Computed values

Measurements on bulk BaPtSi3 (BaNiSn3 type, I4mm) find a band gap of 0 eV (a metal, no gap). When the (100) BaPtSi₃ surface [I4mm] (8.8 Å film) is calculated with DFT-HSE06, the calculated energy band gap is 0.0 eV. We ran r2SCAN+rVV10 on the (100) Y₂Sc₂AlN₅ surface [C2/m] (14.1 Å film) and found that its calculated energy band gap is 0.0 eV. We ran HISS on a (110) thin film of CaZnIn₄ (about 13 Å thick (on the ordered crystal's own axes)) and found that its calculated energy band gap is 0.0 eV. We ran HISS on the (100) SrMg₄Ga₂ surface [Cmmm] (6.8 Å film) and found that its calculated energy band gap is 0.0 eV. When Bi₃SbS₂Se₂Te₂ [Pm] is calculated with r2SCAN-L, the calculated energy band gap is 0.6 eV. When the (010) surface of NbW2Mo [Immm] (9.0 Å film) is calculated with HISS, the calculated energy band gap is 0.0 eV. When Nb₂Mo₈CuPtAl₄ [Cm] is calculated with vdW-DF3-opt1, the calculated energy band gap is 0.0 eV. When InAlCl6 [C2] is calculated with PBEsol+D3, the calculated energy band gap is 3.7 eV. When V₃Cr [C2/m] is calculated with DFT-HSE06, the calculated energy band gap is 0.0 eV. We ran DFT-PBEsol on the (010) CoAl₂Si₂ surface [C2/m] (5.5 Å film) and found that its calculated energy band gap is 0.0 eV. We ran DFT-HSE06 on the (100) CaTl₂I₄ surface [C2/m] (6.5 Å film) and found that its calculated energy band gap is 3.4 eV. When a (010) thin film of Ca₃YZr₂N₆ (about 10 Å thick ({11-20} on the underlying hexagonal axes), with Mg for the outermost Ca) is calculated with DFT-HSE06, the calculated energy band gap is 0.0 eV.